crystal & space group & system & theory & remark & incompressibility [GPa] & observed \\
\hline
C2 Hf1 N2 Nb3 & P$\bar{6}$m2 & - & r²SCAN & - & 301 & - \\
Hf2 I1 P1 Sn2 & P4mm & - & PET-OMat-S (machine-learned potential) & - & 87 & - \\
Ba1 Ge1 Mo1 O6 & P312 & - & PET-MAD-S 1.6 (machine-learned potential) & - & 101 & - \\
Ca1 Cd1 S1 Se1 & Pmm2 & - & PET-OMat-S (machine-learned potential) & - & 41 & - \\
Mg1 O3 Sn1 & R32 & - & SevenNet-l3i5 (machine-learned potential) & - & 144 & - \\
scheelite NaReO$_{4}$ & - & fixed AgReO$_{4}$ cell & r²SCAN & - & 31 & - \\
GeSb2O6 & P-31m & - & GGA-PBEsol & - & 112 & - \\
Mg3Zn3In4N8 & C2 & - & PET-OMat-S (machine-learned potential) & - & 64 & - \\
Co3 Ge2 Si1 Ta3 & P$\bar{6}$ & - & PET-OMat-S (machine-learned potential) & - & 204 & - \\
Ba2PbZr3O9 & P4/mmm & - & SevenNet-0 (machine-learned potential) & - & 154 & - \\
N1 Ti1 W1 & Pmn2$_{1}$ & - & PET-OMat-S (machine-learned potential) & - & 259 & - \\
Se3 Y2 & R$\bar{3}$m & fixed La$_{2}$Se$_{3}$ cell & PBE+D3(BJ) & - & 10 & - \\
Cd1 Li3 & Fm$\bar{3}$m & - & LDA & - & 32 & - \\
Cd2 Te3 Zn1 & I$\bar{4}$m2 & - & PET-OMat-S+D3(BJ) (machine-learned potential) & - & 42 & - \\
In & R$\bar{3}$m & - & PET-OMAD-S (machine-learned potential) & doubtful: it relaxed to a cell whose proportions differ from the given one's by over 8% & 41 & In (tetragonal, I4/mmm): bulk modulus = 41.1 GPa (298 K) \\
CsCl-type LuHg & Pm-3m & - & GGA-PBE & - & 72 & - \\